With r2SCAN on HSE06 geometries, we obtain for a pair made of fluorine at the oxygen position and fluorine at the oxygen position in sinoite (disilicon dinitride oxide) (charge -1, spin 1/2, about Cs symmetry, nucleus: N with 3 Si at 1.71 to 1.80 Å, 1.8 Å from the atom with the most spin, mean of 2 alike) (remark: this charge is never the stable one) an e²Qq/h (¹⁴N) of -2.14 MHz and a site spin magnetisation (Voronoi-cell integration) of 0.052 electrons. Calculations on a pair made of silicon on the nitrogen site and aluminum at the silicon position in β-trisilicon tetranitride (charge +1, spin 1/2, on the N site with 3 Si at a mean 1.73 Å, about C1 symmetry, nucleus: N with 2 Si at 1.70 to 1.71 Å and 1 Al at 1.78 Å, 2.94 Å from the atom with the most spin) with DFT-HSE06 (remark: this charge is never the stable one; the sign means little, as η is near 1) yield an e²Qq/h (¹⁴N) of 1.25 MHz and a ηQ of 0.91. With PBEsol on HSE06 geometries, we obtain for a pair made of a vacancy on the boron sublattice and carbon at the boron position in h-boron nitride in #194 (at the measured lattice, charge 0, spin 1, about Cs symmetry, nucleus: N with 3 B at 1.44 to 1.46 Å, 2.39 Å from the atom with the most spin) (remark: not fully relaxed; the sign means little, as η is near 1) an e²Qq/h (¹⁴N) of 0.27 MHz. Calculations on a pair made of a hydrogen interstitial and boron at the aluminum position in wurtzite aluminium nitride in #186 (charge 0, spin 1/2, about Cs symmetry, nucleus: N with 1 B at 1.60 Å and 3 Al at 1.92 to 1.93 Å, 1.6 Å from the atom with the most spin, mean of 2 alike) with r2SCAN on HSE06 geometries (remark: this charge is never the stable one) yield an e²Qq/h (¹⁴N) of 1.56 MHz and a site spin magnetisation (Voronoi-cell integration) of 0.045 electrons.